Q: What does r2SCAN meta-GGA give for an O atom (bonded to 3 In and 1 Zn; to 2 In and 1 Zn without the defect; 2.51 Å from the defect) at interstitial H (charge -1; as H on metal; nearest metals In at 1.9 Å, In at 2.2 Å, Ga at 2.6 Å, Ga at 2.6 Å and Zn at 2.8 Å) in amorphous InGaZnO$_4$ (remark: such values missed their lab check; a learned potential made the glass; usually not the lowest form at this charge)?
A: The ¹⁷O quadrupole coupling C_Q (eQV_zz/h) is 1.95 MHz and the electric-field-gradient (EFG) asymmetry η is 0.77.